Calculated properties

Crystal	Space group	Case	Method	Curie-Weiss temperature from linear response [K]	Energy width of the spin-wave dispersion from a linear-response (LR) calculation [meV]	Linear-response spin-wave stiffness constant [meV Å²]
Rb<sub>2</sub>CoPdF<sub>6</sub>	Fm-3m	transition: Curie	PBE+U linear response	-425	123	1375